formula  symmetry  functional  density of states within about 0.4 eV of the Fermi level [states/eV per atom]
Ca₅AuSi₂  Fmmm  MS-B86bl  0.537